Calculated properties

orthorhombic BaPbO3, neutral lead-on-barium antisite, 30-atom cell, from the pure elements
functional: PET-OMAD-S (machine-learned potential)
energy of formation: 4.0 eV

MoPtNi2 (I4/mmm), neutral nickel vacancy defect, 32-atom cell, from the pure elements
functional: hybrid DFT (HSE06)
remark: doubtful: it includes the strain energy of another functional's geometry
energy of formation: 1.7 eV

CoNi5Si6 (Pmm2), neutral silicon-on-nickel antisite (site 2 of 5), 48-atom cell, from the pure elements
functional: r2SCAN+rVV10
remark: doubtful: it includes the strain energy of another functional's geometry
energy of formation: 3.3 eV

Pt3Pd4Au (C2/m), neutral Pd-on-Au antisite, 32-atom cell, from the pure elements
functional: DFT-PBEsol
energy of formation: 0.0 eV